Calculated properties

Formula	Space group	System	Method	Net moment [μB/atom]
Ni$_2$Pt$_5$CoFe$_2$	P4mm, tetragonal	+1% equibiaxial strain in (100)	DFT (LDA)	1.1